Computed values

formula; case; theory; remark; hole injection barrier from the electrode Fermi level into the oxide valence band [eV]
Pt(111)/a-HfO2/Pt(111) stack; int. 2; r2SCAN; "one small model of the interface; the same calculation in HSE06 failed its lab check on electron barriers"; 1.56
TaN(001)/a-Al2O3/TaN(001) stack with 4.8 × 10¹⁴ cm⁻² of additional O; int. 1; r2SCAN; "one small model of the interface; the same calculation in HSE06 failed its lab check on electron barriers"; 3.16
a stack of amorphous Al2O3 between Mo(110) electrodes with 6.2 more O per nm²; interface 1; HSE06; "one small model of the interface; this method failed its lab check on electron barriers"; 3.65
TiN(001)/a-Ta2O5/TiN(001) stack with 5.2 × 10¹⁴ cm⁻² of additional O; int. 1; LAK; "one small model of the interface; the same calculation in HSE06 failed its lab check on electron barriers"; 2.74
TiN(111)/a-HfO2/TiN(111) stack with 5.2 × 10¹⁴ cm⁻² of additional O; int. 1; r2SCAN; "one small model of the interface; the same calculation in HSE06 failed its lab check on electron barriers"; 4.04
stack of monoclinic HfO2(001) between Ti3AlC(001) electrodes; int. 1; HSE06; "one small model of the interface; run without spin; this method failed its lab check on electron barriers"; 4.83
TiN(001)/a-Al2O3/TiN(001) stack; int. 2; LAK; "one small model of the interface; the same calculation in HSE06 failed its lab check on electron barriers"; 3.73
stack of monoclinic HfO2(010) between W(110) electrodes with 5.6 more O per nm²; int. 2; r2SCAN; "one small model of the interface; the same calculation in HSE06 failed its lab check on electron barriers"; 3.07
TaN(001)/a-HfO2/TaN(001) stack with 4.8 × 10¹⁴ cm⁻² of additional O; int. 2; LAK; "one small model of the interface; the same calculation in HSE06 failed its lab check on electron barriers"; 3.45